[HSE] ferroelectric orthorhombic HfO2, Al–N defect pair (AlHf–NO), charge +1, spin 1/2, on the O site with 3 Hf at a mean 2.10 Å, about C1 symmetry, nucleus: O with 3 Hf at 2.03 to 2.13 Å, 2.59 Å from the atom with the most spin (remark: the electron may be partly the host's own): net p spin on the atom (in its PAW sphere) = 0.025 electrons
[GGA-PBEsol] Zn hopping along the Rh/TiN coincidence interface (Rh(111) ∥ TiN(111), Ti-terminated), 16:13 lattice match, 13.9° rotation, strains of -0.4% and -0.4% in TiN (remark: the same calculation in r2SCAN missed its lab check; an idealized interface; metastable, as the host can rebuild around the defect): segregation energy from its most stable site in bulk Rh (negative if bound) = -0.16 eV
[LAK on r²SCAN geometries] amorphous ternary oxide containing indium and gallium in a mole ratio of 2 to 1, O atom (bonded to 2 In and 1 Ga; 3.47 Å from the defect) at an O vacancy holding one H (charge +1; as H on metal; the missing O was bonded to 1 In and 2 Ga; nearest metals In at 1.6 Å, Ga at 1.9 Å, Ga at 3.2 Å, In at 3.2 Å and Ga at 3.3 Å) (remark: such values missed their lab check; a learned potential made the glass; includes a lasting rearrangement of the glass): quadrupole coupling C_Q of ¹⁷O = 4.85 MHz
[r²SCAN+rVV10] cluster of 2 Mg atoms on the clean β-Si3N4(0001) surface, no chemical reaction with the support (remark: this method missed its lab check; the surface is metastable, as it has a lower form): energy of the heaped or upright form less the flat-lying form = 3.46 eV
[optB86b-vdW on r²SCAN geometries] Ag (Fm-3m, no. 225), substitutional W (WAg) (remark: not checked against measurements): solution energy (against bulk W) = 3.33 eV
[PBEsol on rescaled r²SCAN geometries] Cd (P63/mmc, no. 194), cleavage along the (10-10) plane, cleaved between atomic layers spaced 1.71 Å apart (remark: not checked against measurements; may depend on the slab's thickness): relaxed work of separation (both faces together, in the 1×1 cell) = 1.193 J/m²
[harmonic transition-state theory on rev-vdW-DF2] reaction SiH3N(CH3)2* → N(CH3)2* + SiH3* on Ru/Si-terminated CsCl-type RuSi(110) precovered with 6.2 CO per nm², surface cell area 0.97 nm² (remark: this method missed its lab check on clean surfaces' barriers; the surface itself rearranges; no saddle was found on the path; may be too fast, as any rise to the separated fragments isn't counted): log10 of the reaction probability per collision from the gas (300 °C, if the layer doesn't block it) = -0.1
[HSE06-D3(BJ)//r²SCAN+rVV10] α-cristobalite SiO2(101) with 4.9 single silanols per nm², reaction B-O-H* + InMe3 → B-O-InMe2* + CH4 (next cycle's ligand exchange; following O-H* + BCl3 → O-BCl2* + HCl and then O-BCl2* + H2O → O-BCl(OH)* + HCl and then O-BCl(OH)* + H2O → O-B(OH)2* + HCl; the grafted B is bonded to one O of the surface), 1.63 nm² cell (remark: r2SCAN+rVV10 missed its lab check on barriers; other bonds change too): reverse barrier (from the adsorbed products) = 1.56 eV
[r²SCAN+rVV10 on rev-vdW-DF2 geometries] bare tetragonal SrTiO3(001), TiO2-ended, ordered monolayer of C6H6O (R-OH → RO* + H*, R = phenyl, H* on a surface anion), Γ = 3.3 molecules nm⁻², 1/cell (remark: not checked against measurements): reaction energy per molecule (from the uncoated surface and the gas, negative if favourable) = -1.94 eV
[r²SCAN] cubic diamond (C), Al–N defect pair (AlC–NC), charge-state-specific ground-state geometry: relaxation volume (charge -1, Fermi level at the valence band top) = 11.5 Å³, relaxation volume (charge -1, Fermi level at the conduction band bottom) = 10.7 Å³, slope of the formation energy with tensile biaxial strain in the (001) plane (charge -1, Fermi level at the valence band top, minimum over orientations) = -638 meV/%, slope of the formation energy with tensile biaxial strain in the (001) plane (charge -1, Fermi level at the valence band top, maximum over orientations) = -464 meV/%, slope of the formation energy with tensile strain under uniaxial stress along [110] (charge -1, Fermi level at the valence band top, minimum over orientations) = -394 meV/%, slope of the formation energy with tensile strain under uniaxial stress along [110] (charge -1, Fermi level at the valence band top, maximum over orientations) = -215 meV/%
[HSE] SiO2-covered 4H-SiC(11-20), C atom (bonded to 3 Si at 1.77 to 1.79 Å; 2.2 Å from the defect's centre; 0.7 Å into the 4H-SiC from the interface) at a Si vacancy with added 2 H (charge -2; 2.2 Å into the 4H-SiC from the interface) in a stack (remark: one small model of the interface): intrinsic-atomic-orbital (IAO) charge of C (ground state) = -1.29 e
[harmonic transition-state theory on optB88-vdW//rev-vdW-DF2] loss of one H atom from adsorbed NH3 to the Ir(211) surface, leaving NH2* and H*, at a CH2CHCH2 precoverage of 1.8 per nm², surface cell area 1.09 nm² (remark: the same calculation in rev-vdW-DF2 missed its lab check on clean surfaces' barriers; any barrier to entering the layer is left out): log10 of the reaction probability per collision from the gas (300 °C, if the layer doesn't block it) = -0.4